{"formula": "bare Cu(111)", "case": "reaction F* + BF2* → BF3 (ligand's removal by a reducing agent's fragment; following BF3 → BF2* + F*; the grafted B is bonded to two Cu of the surface), 0.88 nm² cell", "xc": "r²SCAN+rVV10", "B-F distance at the transition state (a bond that the reaction forms) [Å]": 2.02, "B-Cu distance at the transition state (a bond that the reaction breaks, shorter of two) [Å]": 2.08, "B-Cu distance at the transition state (a bond that the reaction breaks, longer of two) [Å]": 3.81, "F-Cu distance at the transition state (a bond that the reaction breaks, shortest of 3) [Å]": 2.16, "F-Cu distance at the transition state (a bond that the reaction breaks, longest of 3) [Å]": 2.18, "lower bound on the transition state's imaginary frequency [cm-1]": 287}